{"compound": "Cl6LiTiTl2", "space_group": "No. 164", "method": "r2SCAN", "E_form [eV per atom]": -1.69}
{"compound": "Ag3Ga2Se6Y", "space_group": "No. 82", "method": "PET-MAD-S 1.6 (machine-learned potential)", "elastic constant C44 [GPa]": 9.56, "ν (Hill average)": 0.408, "polycrystalline longitudinal sound velocity [km/s]": 3.451, "polycrystalline shear wave velocity [km/s]": 1.362, "ΘD (elastic) [K]": 153.9}
{"compound": "Eu2Zn7Al", "space_group": "P-4m2", "method": "PBEsol", "ρ_calc [g/cm^3]": 7.062, "mean distance to the closest neighbouring atom [angstrom]": 2.634, "mean distance d_avg of the 16 nearest atoms from the Eu site [angstrom]": 3.289}
{"compound": "Fe3Ta2Zr", "space_group": "No. 123", "system": "spins ferromagnetic", "method": "LDA", "net magnetic moment μ [μ_B/atom]": 0.30}